Calculated properties

At the PBEsol+U level, monoclinic K2CuF2Br2 (C2/m) (remark: doubtful) shows a mh* (harmonic average over directions) of 1.376 m₀.
At the r2SCAN+rVV10 level, Cd6STe5 (C222) shows a mh* (harmonic average over directions) of 0.221 m₀.
At the TASK level, ZnHfN2 (I-42d) (remark: doubtful) shows a mh* (harmonic average over directions) of 1.315 m₀.
At the DFT-LDA level, B5Bi2As2Sb (R3m) shows a mh* (harmonic average over directions) of 0.205 m₀.
At the DFT (PBEsol) level, rhombohedral ordered In0.875Al0.125P (R3m) shows a mh* (harmonic average over directions) of 0.159 m₀, a polycrystalline shear modulus in the Voigt-Reuss-Hill approximation of 33.48 GPa, a Young's modulus (Voigt–Reuss–Hill average) of 86.43 GPa, an elastic stiffness constant C11 of 120.3 GPa and an elastic stiffness constant C12 of 46.55 GPa.
According to DFT (PBEsol), monoclinic SrH4O2Br2 (C2/m) (remark: doubtful) has a mh* (harmonic average over directions) of 1.888 m₀.
At the DFT-LDA level, rhombohedral NaGeP (R3m) shows a mh* (harmonic average over directions) of 0.408 m₀, a polycrystalline shear modulus in the Voigt-Reuss-Hill approximation of 29.30 GPa, a Young's modulus (Voigt–Reuss–Hill average) of 72.42 GPa, an elastic stiffness constant C11 of 114.5 GPa and an elastic stiffness constant C12 of 24.09 GPa.
According to HLE16, LiMgBi (P63mc) has a mh* (harmonic average over directions) of 0.094 m₀.
According to rSCAN, orthorhombic Zr2SnGeO8 (Cmmm) has a mh* (harmonic average over directions) of 1.773 m₀.
According to r2SCAN-L, monoclinic Mg2ZnCdSe4 (Cm) has a mh* (harmonic average over directions) of 0.470 m₀.
According to mBEEF, trigonal ordered Mg0.125Cd0.875S (P3m1) has a mh* (harmonic average over directions) of 0.536 m₀.
At the DFT (PBEsol) level, trigonal TlCdAsCl6 (P312) shows a mh* (harmonic average over directions) of 1.356 m₀, a polycrystalline shear modulus in the Voigt-Reuss-Hill approximation of 6.83 GPa, a Young's modulus (Voigt–Reuss–Hill average) of 18.33 GPa, an elastic stiffness constant C11 of 36.39 GPa and an elastic stiffness constant C12 of 20.45 GPa.